Simulation summary

With SevenNet-0 (machine-learned potential), we obtain for intermetallic Ti2CoCu (P4/mmm) (remark: without LO-TO splitting) a top optical phonon of 224 cm⁻¹. With PET-OMat-S (machine-learned potential), we obtain for intermetallic Pt2Al9 (P21/c) (remark: without LO-TO splitting) a top optical phonon of 416 cm⁻¹.